DFT results

compound, method, result
cubic LaMg2(100) with a rhombohedral Ni3S2(10-11) overlayer, r²SCAN+rVV10, work of separation per unit area 2.82 J/m^2; shortest interatomic distance across the interface 2.40 Å; interfacial contact potential 1.78 eV
tetragonal K2HgO2(001) with a tetragonal PdSe(001) overlayer, r²SCAN+rVV10, work of separation per unit area 0.704 J/m^2; shortest interatomic distance across the interface 2.04 Å; interfacial dipole 3.11 eV